First-principles data

Li2Sr2Mg2O5 (space group P-3m1) by DFT (PBE) (remark: doubtful) → direction-averaged hole mass m$_h$ (harmonic mean) 0.996 m_0
WSSe (space group Cm, no. 8), +3% axial strain in the [010] direction by vdW-DF-cx → direction-averaged hole mass m$_h$ (harmonic mean) 0.697 m_0, strain energy E$_s$ 10.55 meV atom⁻¹, σ$_{uniaxial}$ (tensile > 0) 5.641 GPa
rock-salt MgS (space group Fm-3m), +3.6% shear strain between [001] and [110] by optB88-vdW → direction-averaged hole mass m$_h$ (harmonic mean) 0.520 m_0, strain energy E$_s$ 4.055 meV atom⁻¹, shear stress 2.048 GPa
Hf$_2$ZrTiO$_8$ (space group Cmm2, no. 35), -3% axial strain in the [100] direction by MS2 → direction-averaged hole mass m$_h$ (harmonic mean) 1.957 m_0
GeSi$_5$C$_6$ (space group P3m1, no. 156), in the SnSi$_5$C$_6$ lattice by GFN1-xTB (tight binding) → direction-averaged hole mass m$_h$ (harmonic mean) 0.899 m_0
ZrSiC$_2$ (space group P6$_3$mc, no. 186), +2.4% (0001) biaxial strain by DFT (PBEsol) → direction-averaged hole mass m$_h$ (harmonic mean) 0.871 m_0, strain energy E$_s$ 14.04 meV atom⁻¹, mean in-plane stress (negative in compression) 7.090 GPa
Sn$_3$Ge$_3$N$_8$ (space group R$\bar{3}$m, no. 166), +1.5% (0001) biaxial strain by PBE+D3(BJ) (remark: doubtful) → direction-averaged hole mass m$_h$ (harmonic mean) 1.072 m_0
AlScTa$_2$O$_8$ (space group P2, no. 3), +3% axial strain in the [001] direction by DFT (PBEsol) → direction-averaged hole mass m$_h$ (harmonic mean) 1.918 m_0, strain energy E$_s$ 7.529 meV atom⁻¹, σ$_{uniaxial}$ (tensile > 0) 7.731 GPa
MgCdPb$_2$O$_4$ (space group Pm, no. 6), [001]–[010] shear strain: +5.4% by DFT (PBE) (remark: doubtful) → direction-averaged hole mass m$_h$ (harmonic mean) 2.707 m_0
gamma-SnF2 (space group P41212), +4.5% uniaxial strain along [001] by DFT (PBEsol) → direction-averaged hole mass m$_h$ (harmonic mean) 1.711 m_0, strain energy E$_s$ 2.179 meV atom⁻¹, σ$_{uniaxial}$ (tensile > 0) 1.126 GPa
Mg$_2$CdZnO$_4$ (space group P4/mmm, no. 123) by DFT (r2SCAN) (remark: doubtful) → direction-averaged hole mass m$_h$ (harmonic mean) 0.676 m_0
arsenic triiodide (space group R$\bar{3}$, no. 148) by rev-vdW-DF2 → direction-averaged hole mass m$_h$ (harmonic mean) 0.952 m_0
GeBiSbSe$_4$ (space group R3m, no. 160) by rev-vdW-DF2 (remark: doubtful: the gap is so narrow that the bands may be inverted) → direction-averaged hole mass m$_h$ (harmonic mean) 0.302 m_0
SrAl$_2$HfO$_6$ (space group R32, no. 155) by DFT (r2SCAN) (remark: doubtful) → direction-averaged hole mass m$_h$ (harmonic mean) 1.930 m_0
HfZrSiGeTe$_8$, isolated sheet, +2% uniaxial strain along the shortest lattice vector by optB88-vdW → direction-averaged hole mass m$_h$ (harmonic mean) 0.384 m_0
BaCaTi$_2$O$_6$ (space group P4/mmm, no. 123), +1.5% (110) biaxial strain by DFT (r2SCAN) (remark: doubtful) → direction-averaged hole mass m$_h$ (harmonic mean) 1.247 m_0
CaCdF$_4$ (space group P4/mmm, no. 123), +1.6% (100) biaxial strain by revPBE → direction-averaged hole mass m$_h$ (harmonic mean) 2.067 m_0
NaCrSe2 (space group R-3m), +1.5% uniaxial strain along [1-100] by DFT-LDA (remark: doubtful) → direction-averaged hole mass m$_h$ (harmonic mean) 2.808 m_0
InAsNi$_2$O$_6$ (space group R3, no. 146) by DFT (PBE) (remark: doubtful) → direction-averaged hole mass m$_h$ (harmonic mean) 2.715 m_0
Sr$_2$BiTaO$_6$ (space group Pmm2, no. 25), under an applied pressure of 2 GPa by vdW-DF2 (remark: doubtful) → direction-averaged hole mass m$_h$ (harmonic mean) 1.099 m_0
Ag$_3$LiS$_2$ (space group Ibam, no. 72) by DFT-LDA → direction-averaged hole mass m$_h$ (harmonic mean) 0.472 m_0
YCu$_2$InO$_4$ (space group C2/m, no. 12), in the ScCu$_2$InO$_4$ lattice by DFT (PBEsol) (remark: doubtful) → direction-averaged hole mass m$_h$ (harmonic mean) 3.123 m_0
Ba$_2$BiTaO$_6$ (space group Pmm2, no. 25) by LAK (remark: doubtful) → direction-averaged hole mass m$_h$ (harmonic mean) 1.050 m_0
NaLiSiH$_6$ (space group F$\bar{4}$3m, no. 216) by DFT (PBE) → direction-averaged hole mass m$_h$ (harmonic mean) 0.663 m_0, Voigt–Reuss–Hill shear modulus 20.71 GPa, aggregate Young's modulus Y (VRH) 50.50 GPa, single-crystal elastic constant C11 55.76 GPa, single-crystal elastic constant C12 17.13 GPa
Sr$_2$Ca$_2$As$_2$O (space group Cmm2, no. 35), -2% (100) biaxial strain by DFT (r2SCAN) → direction-averaged hole mass m$_h$ (harmonic mean) 0.543 m_0, strain energy E$_s$ 7.848 meV atom⁻¹, mean in-plane stress (negative in compression) -2.509 GPa
GaAlB$_2$N$_4$ (space group Cm, no. 8) by DFT (PBEsol) → direction-averaged hole mass m$_h$ (harmonic mean) 0.686 m_0
m-hafnia, under an applied pressure of 7.5 GPa by WC (remark: doubtful) → direction-averaged hole mass m$_h$ (harmonic mean) 1.500 m_0
Hg6Si2O7 (space group C2/m) by PBE+D3(BJ) → direction-averaged hole mass m$_h$ (harmonic mean) 0.760 m_0
sinoite (disilicon dinitride oxide), -1.6% (001) biaxial strain by DFT (r2SCAN) (remark: doubtful) → direction-averaged hole mass m$_h$ (harmonic mean) 3.552 m_0
SnGe$_2$Si$_2$ (space group Cm, no. 8), +0.5% (001) biaxial strain by DFT (PBEsol) (remark: doubtful: the gap is so narrow that the bands may be inverted) → direction-averaged hole mass m$_h$ (harmonic mean) 0.087 m_0
HgZnS$_2$ (space group Cm, no. 8) by GLLB-SC → direction-averaged hole mass m$_h$ (harmonic mean) 0.299 m_0
GaAlN2 (space group Cm) by GLLB-SC → direction-averaged hole mass m$_h$ (harmonic mean) 0.579 m_0